Calculated properties

Within PBEsol, CoNiCu$_{4}$ (space group #8) is found to have a magnetic moment of 0.28 μB per atom.
Within r2SCAN, a FeCo$_{3}$Ni$_{3}$(11-20) slab (space group #160) (6.1 Å film) is found to have a magnetic moment of 1.56 μB per atom.
Ba$_{2}$RuO$_{2}$Se$_{2}$ (space group #12) was studied in HSE06, where its magnetic moment equals 0.29 μB per atom.
Within r2SCAN, SrEuAu$_{2}$Zn$_{4}$Ge$_{2}$ (space group #38) is found to have a magnetic moment of 0.69 μB per atom.